Simulation summary

compound & case & theory & remark & harmonic vibrational wavenumber ν̃ [cm⁻¹] \\
\hline
α-cristobalite SiO2(101) with 4.9 single silanols per nm² & gain peak (mostly the rock of CH3 bonded to C) in the infrared difference spectrum (after less before, reacting groups only, field normal to the surface, 20 cm-1 line width) of the step O-H* + Hf(OEt)4 → O-Hf(OEt)3* + EtOH, 1.6 nm² cell & r2SCAN+rVV10 & such values missed their lab check in r2SCAN+rVV10; the product may have lower forms & 1179 \\